We ran HSE06-D3(BJ) on the band of the bend of OH bonded to Si (mixed with the Si-O stretch of OH bonded to Si; motion of the slab's own bonds; the higher in wavenumber of 2 such; one mode per cell) at the reacting site after the step O-HfCl3* + H2O2 → O-HfCl2(OOH)* + HCl (earlier: HfCl4 binds at O-H and loses Cl as HCl) on (101) surface of α-cristobalite SiO2 with 4.9 Q³ silanols/nm² (1.6 nm² per periodic cell) (remark: not checked against measurements; the product may have lower forms) and found that its surface-normal component of the infrared intensity per cell is 3.7 km/mol.